Calculated properties

At the rev-vdW-DF2 level, InSe [C2/m] shows a calculated band gap of 0.97 eV. Measurements on InSe (rhombohedral, R3m) find a band gap of 1.32 eV (indirect).

At the DFT-HSE06 level, monoclinic Mg2NiS2O6F8 [C2/m, No. 12] shows a calculated band gap of 2.44 eV.

According to DFT-r2SCAN, Cs5Nb12O32 [C2/m] has a calculated band gap of 0.00 eV.

At the DFT-HSE06 level, In3GaGe10N16 [P1] shows a calculated band gap of 2.17 eV.

According to DFT-HSE06, trigonal zirconium aluminum carbide ZrAl4C4 [P-3m1, No. 164] has a calculated band gap of 0.28 eV.

At the DFT-HSE06 level, monoclinic rubidium tantalum vanadium oxide Rb6Ta5V5O28 [Pm, No. 6] shows a calculated band gap of 3.36 eV.

At the GW (G0W0@r2SCAN) level, glaserite-type K3ScV2O8 shows a calculated band gap of 5.67 eV.

According to DFT-HSE06, trigonal lithium protactinium iodide Li2PaI6 [P-31c, No. 163] has a calculated band gap of 3.22 eV.